DFT results

* decomposition of adsorbed CHCCC to adsorbed CHC and adsorbed C2 on the Ru(0001) surface: r²SCAN+rVV10//rev-vdW-DF2 (remark: the same calculation in rev-vdW-DF2 missed its lab check) activation barrier from the adsorbed reactant 1.27 eV
* OH-covered a-InGaZnO4 with 6.9 OH nm⁻², reaction O-H* + O-SiCl3* → (O)2SiCl2* + HCl (later ligand exchange; following O-H* + SiCl4 → O-SiCl3* + HCl; the grafted Si is bonded to one O of the surface), surface supercell of 1.16 nm²: ωB97M-V//r²SCAN+rVV10 (remark: r2SCAN+rVV10 missed its lab check on barriers; may be largely strain; one patch of a glass that a learned potential made) activation barrier 0.50 eV, reverse barrier (from the adsorbed products) 0.76 eV
* Si(SiH3)(OH)F-SiH3 in an aqueous medium, unreacted, with the bond to be attacked shown as a dash: B3LYP-D4/C-PCM Si-Si distance (bond to the leaving group) 2.352 Å
* adsorbate-free W(100), one impact of a neutral 8 eV He atom, normal impact, in-plane distance from the aim point 1.18 Å for outermost-layer W and 1.37 Å for W at depth 1.5 Å, sample at 0 K, depths referenced to the topmost host atom, negative outward: r²SCAN molecular dynamics (remark: one trajectory, not a mean) gain in potential energy (at 0.7 fs) 0.03 eV, gain in potential energy (at 4 fs) 0.12 eV, gain in potential energy (at 7.3 fs) 0.33 eV, gain in potential energy (at 10.8 fs) 1.00 eV, gain in potential energy (at 14.6 fs) 3.69 eV, gain in potential energy (at 19.1 fs) 3.36 eV
* gas-phase dissociative electron attachment e⁻ + ReO2(NMe2) → ReO(NMe2)⁻ + O: r²SCAN-D4//ωB97X-D3(BJ) (remark: not checked against measurements) thermochemical threshold energy at 0 K 6.37 eV
* gas-phase negative ion formation via e⁻ + NiI(NH2) → Ni(NH2) + I⁻: r²SCAN-D4//ωB97X-D3(BJ) (remark: not checked against measurements) thermochemical threshold energy at 0 K 0.23 eV
* orthorhombic tritantalum pentanitride, Ge_Ta center, 8f site, 6-fold N coordination, ⟨d⟩ = 2.09 Å: DFT-r2SCAN (remark: this charge state isn't settled) distance from the Ge atom to its nearest neighbour, N (charge +3) 1.89 Å, displacement of the Ge atom from the lattice site (charge +3) 0.29 Å, distance from the Ge atom to its nearest neighbour, N (charge +2) 1.89 Å, displacement of the Ge atom from the lattice site (charge +2) 0.29 Å, distance from the Ge atom to its nearest neighbour, N (charge -1) 1.85 Å, displacement of the Ge atom from the lattice site (charge -1) 0.13 Å
* MoON adsorbed on Mo/N-terminated β-Mo2N(001): rev-vdW-DF2 shortest bond from adsorbate Mo to surface Mo 2.51 Å, shortest bond from adsorbate N to surface Mo 2.07 Å, shortest bond from adsorbate O to surface Mo 2.02 Å, Mo-N bond length within the adsorbate 1.82 Å, Mo-O bond length within the adsorbate 1.84 Å
* reaction TiF4* + SiI3* → TiF3* + SiFI3* on Si-terminated C49-TiSi2(021) (axes a < c < b): harmonic transition-state theory on r²SCAN+rVV10//rev-vdW-DF2 (remark: the same calculation in rev-vdW-DF2 missed its lab check on barriers; the surface itself rearranges; further bonds break past the saddle) log10 of the backward rate constant in s⁻¹ (300 °C, per site at unit coverages) 9.4
* gaseous RuF2(CO)2, name: dicarbonyldifluororuthenium: ωB97X-D3(BJ) (remark: a ground state's spin is unsure) zero-point energy 0.575 eV, lowest harmonic wavenumber 70 cm-1, highest harmonic wavenumber 2200 cm-1
* alpha-quartz SiO2 (space group P3221), C on Si's site next to a vacancy of O, charge -1, spin 1/2, about C1 symmetry: r²SCAN on HSE06 geometries net spin on all the C atoms 0.69 electrons, net spin on all the O atoms 0.23 electrons, net spin on all the Si atoms 0.08 electrons
* oxygen-vacancy–sulfur complex near the interface of an amorphous Al2O3 film on amorphous InGaZn4O7, 0.2 Å deep in a-Al2O3, measured from interface 1: DFT-HSE06 (remark: one site in one model; includes a wider rearrangement of the stack; this method missed its lab check) transition level above valence band of amorphous InGaZn4O7 (+4/+2) 1.14 eV
* aqueous-phase silicon–oxygen bond scission by HF in silicon oxynitride modeled as the Si(NHSiH3)2(OH)-OSiH3 cluster, 3 additional explicit water molecules, 1 M etchant, associative mechanism: ωB97M-V/SMD//B3LYP-D4 (remark: this method missed its lab check) Gibbs energy barrier at 25 °C (largest rise from the reactants or any minimum reached first) 52.7 kJ/mol, log10 of the Eyring rate per bond in s⁻¹ (25 °C, 1 mol/L of etchant) 3.6, log10 of the second-order Eyring rate constant per bond in L mol⁻¹ s⁻¹ (25 °C, dilute limit) 3.6
* a-SiO2 with OH:Si = 1:6 (Si36O75H6 cell), reaction Si-OH + H2 → Si-H + H2O of one molecule with one Si-OH bond, on average for 3 bonds taken as representative: rev-vdW-DF2 on r²SCAN+rVV10 geometries (remark: the same calculation in r2SCAN+rVV10 missed its lab check on reaction energies; the glass is a bond-switching model) reaction energy (from the free gas and the empty glass, with the by-product removed to the gas, negative if favourable) 1.10 eV
* cubic RuTi (space group Pm-3m), Mo diffusion by exchange with a vacancy, substituting for Ti, as a complex with a vacant Ti site: PBEsol on r²SCAN geometries (remark: not checked against measurements) solute-vacancy binding energy (positive if they attract) 0.20 eV
* vacancy-compensated Co-doped Pca2₁ ZrO2, Co on 6.25% of cation sites and vacancies on 3.12% of O sites, fully relaxed Zr30Co2O62 supercell, one special quasi-random structure: DFT-HSE06 (remark: not checked against measurements) lattice constant a 5.254 Å, lattice constant b 5.054 Å, lattice constant c 5.103 Å